Crystal  Symmetry  Case  Functional  Work function [eV]  measured
(11-20)-oriented NiAuCu2In2 surface  No. 156  d_slab = 6.6 Å  DFT (r2SCAN)  4.56  -
(010)-oriented WHfO4 surface  No. 47  d_slab = 10.3 Å  DFT-PBE  5.59  -
(100)-oriented Cu2TlSe2 surface  No. 139  d_slab = 7.6 Å  DFT-PBEsol  5.03  -
(001)-oriented VSi2 surface  No. 70  d_slab = 10.4 Å  DFT-PBEsol  4.25  VSi2 (P6222): work function 3.2 eV (298 K)
(001)-oriented Ru2Si surface  No. 62  d_slab = 11.1 Å  optB86b-vdW  4.81  -
(100)-oriented ZrCuSi2 surface  No. 129  d_slab = 7.3 Å  DFT (r2SCAN)  4.37  -
(101)-oriented InTe surface  No. 140  d_slab = 10.7 Å  DFT (LDA)  4.47  -
(010)-oriented TiMo surface  No. 65  d_slab = 4.7 Å  DFT-PBE  4.57  -
In  -  (0001) film, about 8 Å thick, with Ge for the outermost In  DFT-PBEsol  4.58  -
(11-20)-oriented TiNbCN surface  No. 156  d_slab = 7.4 Å  DFT-PBEsol  3.73  -
MoC  -  (11-20) thin film, around 7 Å in thickness  DFT-PBEsol  4.30  -
(001)-oriented NaIn surface  No. 227  d_slab = 3.7 Å  DFT (LDA)  3.04  -